Sr₇O(BO₃)₄ [C2/c, monoclinic]; r²SCAN; energy above the convex hull 49 meV/atom; cohesive energy (E_coh) 6.13 eV/atom; ρ 4.36 g/cm^3
ScInF₆ [R3̄, rhombohedral]; r²SCAN; pressure coefficient of the band gap dE_g/dP 49.3 meV/GPa; theoretical band gap volume deformation potential -0.43 eV; theoretical volume deformation potential of the minimum direct band gap -0.43 eV; bulk modulus under hydrostatic loading 8.6 GPa